Crystal & Space group & System & Theory & DOS within ~0.2 eV of EF [states/eV per atom] & Spin polarization around the Fermi energy [%] & Highest spin moment of any atom [μB] \\
\hline
FeB & Pnma, #62 & (001) surface, 4.0 Å thick film & LDA & 0.551 & -25.99 & 2.173 \\